{"compound": "hexagonal La2O3", "space_group": "P-3m1", "system": "vacancy of O next to a vacancy of O, charge -3, spin 3/2, on the O site with 4 La at a mean 2.39 Å and the O site with 4 La at a mean 2.39 Å, about C2h symmetry, nucleus: La with 5 O at 2.40 to 2.90 Å, with the most spin, mean of 2 alike", "method": "PBEsol on HSE06 geometries", "remark": "hardly checked against measurements for such a metal; the ground state is unsure; the orbital term is left out, and may be large; the isotropic part lacks core polarization", "¹³⁹La isotropic hyperfine coupling constant [MHz]": 117, "lanthanum-139 axial hyperfine parameter b (with A∥ = a + 2b) [MHz]": 4.84}